According to HISS + one-dimensional multiphonon theory with HSE06 coupling, F on O's site next to interstitial H in monoclinic HfO2 (P21/c) (on the O site with 3 Hf neighbours at a mean 2.08 Å, net spin 1 μB at charge -1 and 0 μB at charge -2, in a metastable form at charge -2) (remark: one charge is never the lowest (negative U); such values missed their lab check badly, and real capture can be far faster) has a direct NMP electron capture cross section, 300 K, charge state -1 of 3e-19 cm².
According to DD-r²SCAN + one-dimensional multiphonon theory with HSE06 coupling, a cobalt substitutional on gallium in GaN (net spin 4 μB at charge 0 and 3 μB at charge -1) (remark: other routes probably dominate; depends on where the coupling is taken; such values missed their lab check badly, and real capture can be far faster) has a direct NMP electron capture cross section, 300 K, charge state 0 of 3.1e-24 cm².
At the DD-r²SCAN + one-dimensional multiphonon theory with HSE06 coupling level, interstitial Ir in 4H-SiC (P63mc) (net spin 1 μB at charge 0 and 0 μB at charge -1) (remark: such values missed their lab check badly, and real capture can be far faster) shows a direct NMP electron capture cross section, 300 K, charge state 0 of 2.4e-18 cm².
At the HISS + one-dimensional multiphonon theory with HSE06 coupling level, a vacancy of N in β-Si3N4 (P63/m) (on the N site with 3 Si neighbours at a mean 1.73 Å, net spin 1 μB at charge +2 and 0 μB at charge +1) (remark: one charge is never the lowest (negative U); such values missed their lab check badly, and real capture can be far faster) shows a σ_p (direct multiphonon, 300 K, q = +1) of 1.2e-21 cm².